Computed values

BiRu$_2$Y$_6$ (Immm) was studied in r2SCAN, where its mean Bader basin volume (Y) equals 21.3 Å³, its mean Bader basin volume (Ru) equals 33.8 Å³ and its mean Bader basin volume (Bi) equals 45.9 Å³. AuCu$_4$Ni (C2/m) was studied in r2SCAN, where its mean Bader basin volume (Ni) equals 11.4 Å³, its mean Bader basin volume (Cu) equals 11.2 Å³ and its mean Bader basin volume (Au) equals 17.7 Å³. Within HSE06, Cs$_2$NaCmCl$_6$ (Fm$\bar{3}$m) is found to have a computed band gap of 6.23 eV. LiCeHf2N4 (Cmcm) was studied in r2SCAN, where its magnetic moment equals 0.10 μB/atom.